crystal & symmetry & system & theory & average nearest-neighbor distance around Zr (CN = 6) [Å] \\
\hline
ZrTiS$_{2}$ & Pmmn, No. 59 & 2 + 2 superlattice & r2SCAN & 2.603 \\
KZrO$_{3}$ & C2/m, No. 12 & - & HSE06 & 2.112 \\